Computed values

GGA-PBEsol predicts that BiTe (F-43m) has an energy relative to the rocksalt structure of 330.2 meV/atom.